First-principles data

the transition state for diffusion of O into the Al/Co-terminated CoAl(110) surface, the most weakly bound atom of an adsorbed layer of 4.4 O atoms/nm² (3 per cell), with the others left on the surface, between its most stable site on the surface and that up to 2.15 Å deep / rev-vdW-DF2 (remark: the saddle leads to a state with another adatom moved) / vertical position of O above the clean surface's outermost atoms: -0.51 Å / distance between O and the closest Co atom: 1.85 Å / distance between O and the closest Al atom: 1.86 Å / shortest distance from this oxygen atom to another oxygen atom of the layer: 2.44 Å / O Bader charge: -1.42 e
transition state for diffusion of O into the Si/Ti-terminated C54-TiSi2(131) surface, axes a < b < c, the most weakly bound atom of an adsorbed layer of 9.5 O atoms/nm² (7 per cell), with the others left on the surface, between its most stable site on the surface and that up to 2.15 Å deep / rev-vdW-DF2 / vertical position of O above the clean surface's outermost atoms: -0.10 Å / distance between O and the closest Si atom: 1.73 Å / distance between O and the closest Ti atom: 2.24 Å / shortest distance from this oxygen atom to another oxygen atom of the layer: 2.39 Å / O Bader charge: -1.56 e